Calculated properties

Task: estimate the HSE06 on r2SCAN geometries result for an H atom (of a hydroxyl; nearest O at 1.014 and 1.49 Å; its O has Zn at 1.97 Å (which has 4 O), Zn at 1.99 Å (5 O), Zn at 2.02 Å (3 O)) at interstitial H (charge -1; as a hydroxyl; nearest metals Zn at 2.2 Å, Zn at 2.3 Å, Zn at 2.4 Å, Zn at 2.6 Å and In at 2.8 Å) in amorphous ternary oxide containing indium and zinc in a mole ratio of 1 to 3 (remark: such values missed their lab check, which had only other elements; a learned potential made the glass; it may ionize in a larger cell; metals trap two of the electrons, and in HSE06 such forms are almost never as stable as charge +1).
Answer: quadrupole coupling C_Q of ²H 0.161 MHz and field-gradient asymmetry η 0.06